First-principles data

* Ba2Mg17 (#166), partner: Mg(0001): a learned potential, on a structure that it relaxed and DFT didn't work of adhesion to Mg(0001) by a learned potential, on a structure that it relaxed and DFT didn't 1.17 J/m²
* SrMg7Cd24Te32 (Fmm2): HSEsol formation energy -0.7 eV per atom
* Sn2NbSb(PO4)6 (#146), (10-11) facet: r2SCAN surface energy 1.2 J/m²
* Rb2Ag2HfS4 (C222): r2SCAN electronic permittivity by r2SCAN 4.30